Calculated properties

Formula  System  Functional  sum of As atomic spin populations [electrons]  sum of Ga atomic spin populations [electrons]  sum of Mn atomic spin populations [electrons]
cubic gallium arsenide  Mn atom occupying a Ga lattice site, defect charge 0, total spin 2, approximate point group C3v  PBEsol on HSE06 geometries  -0.32  0.14  4.18